Calculated properties

Mg2MnF6 (space group P42/mnm), (110) surface / r2SCAN+U / ionization energy 6.64 eV
(11-1)-oriented GeSi2O6 surface (space group No. 15) / r2SCAN / ionization energy 8.57 eV